First-principles data

When orthorhombic Tl3ClBr2(001) surface in Immm, no. 71 (13.7 Å slab) is calculated with HSE06, the computed smallest direct gap is 3.506 eV.
We ran HSE06 on a freestanding sheet of HfS2 and found that its electron affinity is 5.09 eV.